DFT results

formula; system; theory; remark; Ir 4f7/2 binding energy (referenced to the Fermi level, calibrated to one measured line) [eV]; Ir 4f7/2 binding energy shift relative to the substrate peak [eV]; initial-state component of the Ir 4f7/2 binding energy shift with respect to the substrate line [eV]; screening component of the substrate-referenced iridium 4f7/2 binding-energy shift [eV]
bare (111)-oriented iridium surface; "surface Ir atom (bonded to 9 Ir, and to N of the adsorbate; 0.1 Å above the adsorbate-free surface's top heavy atom; one of 3 alike) beside intact adsorbed W(NtBu)2(NMe2)2, coverage 0.63 per nm²"; r2SCAN ΔSCF on r2SCAN+rVV10 geometries; its lab check passed, but had no case like this; 60.68; -0.13; -0.24; 0.11